Q: What does r²SCAN+U give for O9V8 (space group P-1)?
A: The mean atomic volume is 10.2 A^3/atom.

Q: What does r2SCAN give for BiIrMg (space group F-43m)?
A: The mean atomic volume is 21.8 A^3/atom.